Simulation summary

| formula | space group | case | theory | remark | result | experimental value |
|---|---|---|---|---|---|---|
| trigonal VTaNbC$_{3}$ | P3m1 | - | LDA (VWN) | - | density of states at the Fermi energy 0.401 states/eV per atom | - |
| chalcopyrite AgGaS$_{2}$ | I$\bar{4}$2d | - | WC | doubtful: it includes the strain energy of another functional's geometry | ΔE relative to Pmn21 -94.98 meV/atom | - |
| ZrSnSe$_{2}$Te$_{2}$ | - | isolated sheet, uniaxial strain of +1.2% parallel to the shortest primitive vector | DFT (PBE) | - | computed bandgap energy 0.00 eV | - |
| tetragonal PtNi$_{4}$Cu$_{5}$ | P4/mmm | - | MACE-MPA-0 (machine-learned potential) | - | single-crystal elastic constant C44 120.4 GPa; ν (Hill average) 0.375 | - |
| trigonal GaAl$_{2}$P$_{2}$As | P3m1 | - | DFT (PBEsol) | - | volume per atom 21.3 Å³ per atom | - |
| In$_{2}$GaTe$_{3}$ | - | isolated sheet, at the lattice parameters of In$_{2}$GaSe$_{3}$ | DFT (PBE) | - | valence band maximum below the vacuum level 4.82 eV | - |
| tetragonal K$_{2}$TaNbO$_{6}$ | P4/mmm | - | DFT (PBEsol) | - | enthalpy of formation -2.70 eV per atom | - |
| trigonal PbGeCl$_{6}$ | P312 | - | revPBE | doubtful | conduction-band effective mass 2.30 m₀ | - |
| TaMoC2 | R-3m | at 3 GPa | DFT (PBE) | - | volume per atom 10.7 Å³ per atom | - |
| orthorhombic Si$_{2}$N$_{2}$O | Cmc2$_{1}$ | ε$_{biax}$ = +3% in the (001) plane | SevenNet-l3i5+D3(BJ) (machine-learned potential) | - | strain-induced change in total energy 21.69 meV/atom; ⟨σ$_{∥}$⟩ (tension positive) 9.824 GPa | - |
| ZrGeO4 | Cmmm | - | SevenNet-0 (machine-learned potential) | - | min. optical phonon freq. at Γ (imag. as negative) 134.9 1/cm | - |
| trigonal SnReS$_{2}$Se$_{2}$ | P3m1 | - | r2SCAN+D3(BJ) | - | volume per atom 21.6 Å³ per atom | - |
| hexagonal Na$_{3}$Sb | - | - | GW (G₀W₀@PBE) | - | computed bandgap energy 1.02 eV | band gap 1.1 eV (hexagonal, Na3As type, n-type) |
| trigonal BaGa$_{2}$Si$_{2}$O$_{8}$ | P$\bar{3}$ | - | SevenNet-l3i5 (machine-learned potential) | - | enthalpy of formation -2.55 eV per atom | - |
| Sb2Te3 | R-3m | +0.75% uniaxial strain along [11-20] | PBE+D3(BJ) | - | unit cell dimension c 29.73 Å; crystallographic density D$_{x}$ 6.599 g/cm³; average distance from each atom to its closest neighbor 3.034 Å; minimum distance from Sb to its nearest neighbors 3.005 Å; longest Sb bond length in the first coordination shell 3.154 Å; average transverse strain -0.257 % | unstrained Sb2Te3 (tetradymite, R-3m): a = 4.25, c = 30.3 Å (298 K), density 6.44 g/cm³ |
| rhombohedral ordered Sn$_{0.75}$Si$_{0.25}$O$_{2}$ | R$\bar{3}$ | - | vdW-DF2 | doubtful: it includes the strain energy of another functional's geometry | enthalpy of formation -1.57 eV per atom | - |
| monoclinic NiAl$_{5}$ | C2/m | - | PET-OMat-S (machine-learned potential) | - | G$_{VRH}$ 35.86 GPa; isotropic Young's modulus in the Voigt–Reuss–Hill (VRH) scheme 96.00 GPa; ν (Hill average) 0.339; v$_{L}$ (polycrystal) 6.382 km/s; transverse elastic wave velocity in the polycrystal 3.153 km/s; Debye temperature from elastic constants 428.7 K | - |
| MoReS4 | C2/m | - | PBE+D3(BJ) | - | DOS within ~0.4 eV of E$_{F}$ 0.413 states/eV per atom | - |
| orthorhombic Pb$_{2}$ZrTiO$_{6}$ | Pmm2 | shear strain of +1.12% between the [100] and [001] directions | DFT-LDA | doubtful | conduction-band effective mass 0.87 m₀ | - |
| Cd2AsCl | R3m | - | PBE+D3(BJ) | - | compression modulus 30 GPa | - |
| hexagonal CrFeCo$_{2}$P$_{2}$ | P$\bar{6}$2m | - | PET-OMat-S (machine-learned potential) | - | compression modulus 186 GPa | - |
| rhombohedral ordered Ga$_{1.5}$Al$_{0.5}$O$_{3}$ | R3 | uniaxial [11$\bar{2}$0] strain of +2.4% | DFT (PBEsol) | - | strain-induced change in total energy 4.921 meV/atom; tension-positive uniaxial stress 7.212 GPa | - |
| wurtzite SiC | - | +1.5% biaxial (0001) strain at constant perpendicular cell length | DFT-LDA | - | computed bandgap energy 2.24 eV | unstrained SiC (2H, P63mc): band gap 3.3 eV (298 K, indirect, approximate) |
| B2 CsBr | - | ε$_{biax}$ = -1.2% in the (110) plane | GW (G₀W₀@PBE) | - | computed bandgap energy 6.94 eV | unstrained CsBr (CsCl type, Pm-3m): band gap 7.3 eV (mostly low-temperature values) |
| tetragonal RbCuMnS$_{2}$ | I$\bar{4}$m2 | ε$_{biax}$ = -1.5% in the (001) plane | DFT (PBEsol) | - | computed bandgap energy 0.31 eV | - |
| cubic SrTiO$_{3}$ | - | +2.4% strain along the [110] axis, no transverse cell relaxation | r2SCAN meta-GGA | - | directional harmonic mean hole mass ⟨1/m$_{h}$*⟩⁻¹ 1.227 m₀ | - |
| rhombohedral Mn$_{2}$NiCuSb$_{2}$ | R3m | uniaxial [0001] strain of +1.6% | PET-OMat-S (machine-learned potential) | - | volume per atom 18.3 Å³ per atom | - |
| L12 AgPt3 | Pm-3m | - | DFT-LDA | - | computed bandgap energy 0.00 eV | - |
| trigonal ScBN$_{2}$ | P$\bar{3}$m1 | - | DFT-LDA | doubtful: it includes the strain energy of another functional's geometry | enthalpy of formation -0.69 eV per atom | - |
| NbTaGa6 | C2/m | - | r2SCAN meta-GGA | doubtful: it includes the strain energy of another functional's geometry | enthalpy of formation -0.30 eV per atom | - |
| rhombohedral Y$_{3}$Sc$_{4}$N$_{7}$ | R$\bar{3}$m | R$\bar{3}$m configuration, 43% heteroatomic pairs | DFT (PBE) | - | energy relative to the R3m ordering -1.321 meV/atom | - |
| Mg2CdIn2SiO8 | Cm | - | rSCAN | doubtful | directional harmonic mean hole mass ⟨1/m$_{h}$*⟩⁻¹ 2.369 m₀ | - |